First-principles data

- AlSb, arsenic incorporated on the aluminum sublattice, neutral, defect concentration 1 × 10²⁰ cm⁻³: r2SCAN + T-matrix and Boltzmann transport (remark: this method missed its lab check) loss of lattice thermal conductivity (LTC) at 300 K 66 %, Δ(1/κ) at 300 K 31 m K/kW
- amorphous Ga2O3 (a-Ga2O3), O atom (bonded to 3 Ga at 1.85 to 1.91 Å) (the lower in coupling of 2 such), defect-free, melt-quenched sample 1: LAK on r2SCAN geometries (remark: such values missed their lab check; a learned potential made the glass) C_Q(¹⁷O) 4.90 MHz
- AlMe2Cl adsorbed on α-quartz SiO2(0001) with 9.7 F per nm², molecular adsorption, coverage 0.70 nm⁻²: rev-vdW-DF2//r2SCAN+rVV10 (remark: not checked against measurements; at best metastable, as a reacted form is lower in r2SCAN+rVV10) E(adsorbate/surface) − E(surface) − ½E([AlMe2Cl]2) 0.22 eV
- gas-phase dissociative ionization e⁻ + AlH3(NHMe2) → AlH3⁺ + HNMe2 + 2 e⁻: r2SCAN-D4//ωB97X-D3(BJ) (remark: not checked against measurements) thermodynamic energy threshold E_thr at 0 K 11.57 eV
- self-trapped holes (a peroxide at charge +2) in amorphous In-Ga oxide (In:Ga = 1:2), on atoms within a few Å of an O site at the top of the valence band, originally bonded to Ga at 1.87 Å, In at 2.02 Å, In at 2.05 Å: HISS (remark: a learned potential made the glass; not checked against measurements, and a related check on crystals missed; a single hole may be bound too weakly; one site in one model) defect correlation energy U_eff -1.51 eV
- amorphous Si3N4 surface with 4.3 NH2 and 4.3 NH groups per nm², surface Si atom (bonded to 3 N, and to F of the adsorbate; 1.8 Å below the adsorbate-free surface's top heavy atom) beside reacted hexafluorobutadiene (split into C4F5 (on N) and F (on Si)), 0.86 nm⁻² coverage: PBEsol ΔSCF on r2SCAN+rVV10 geometries (remark: its lab check passed, but had no case like this; one small patch, and a learned potential made the glass; the surface is metastable, as it has a lower form; other products may be lower) BE(Si 2p3/2) relative to E_vac of the surface prior to adsorption (single-line experimental calibration) 105.68 eV, Si 2p3/2 binding energy shift relative to the substrate peak 0.57 eV
- gas-phase reaction MoHCp(CO)3 → MoHCp(CO)2 + CO: ωB97M-V//PBE0-D3(BJ) in PySCF (remark: this method missed its lab check; a ground state's spin is unsure) ΔH_r(T = 298 K) 204.5 kJ mol⁻¹
- Mg at the Σ5 (210)[001] symmetric tilt grain boundary in fcc Rh, substituting for Rh, 3.1 solute atoms per nm²: r2SCAN closest Mg-Rh approach 2.82 Å, magnesium solute charge by Bader partitioning 1.61 e, GB expansion along the plane normal, referenced to the clean GB 0.08 Å
- (2×1)-reconstructed Si(100) carrying one H on every dimer atom, etch step (*Si)2(*SiH)SiF + H2O2(g) → (*Si)2SiF(OH) + *SiH(OH) (H2O2 breaking the Si-Si dimer bond), A = 1.18 nm² per surface cell: HSE06-D3(BJ)//r2SCAN+rVV10 with a CCSD(T) cluster correction (remark: not checked against measurements) adsorption energy before reaction (negative if bound) -0.28 eV
- Co(0001)-mediated dissociation Si(CH3)(OC(CH3)(CHC(CH3)(O)))_ad → SiOC(CH3)(CHC(CH3)(O))_ad + CH3_ad: rev-vdW-DF2 breaking C-Si bond distance at the TS 2.59 Å, imaginary frequency of the transition state (magnitude, rigid slab) 195 1/cm, net adsorbate charge at the transition state from Bader analysis -0.52 e, ΔE_ZPE‡ for the forward reaction -0.05 eV
- Ti5Si3 (P63/mcm), off-center N on Ti's site, the 4d Ti site: RPBE + defect scattering theory (remark: not checked against measurements; only the initial slope, as a whole at.% may add far less) orientationally averaged specific residual resistivity (dilute limit) 110 μΩ cm per at.%
- reduced-density amorphous InGaZnO4 (ρ = 5.24 g cm⁻³), Zn atom (bonded to 4 O; 2.62 Å from the defect) at an O vacancy holding one H (charge +1; as H on metal; the missing O was bonded to 2 Ga and 1 Zn; nearest metals Ga at 1.8 Å, Ga at 1.9 Å, Zn at 2.6 Å, Zn at 3.0 Å and Zn at 3.2 Å): r2SCAN (remark: such values missed their lab check; a learned potential made the glass) ⁶⁷Zn quadrupole coupling C_Q (eQV_zz/h) -37.9 MHz, asymmetry parameter η of the electric field gradient tensor 0.76